Calculated properties

ScYAlN3 (space group P3m1, No. 156)
functional: MACE-MPA-0 (machine-learned potential)
atomic volume: 12 Å^3/atom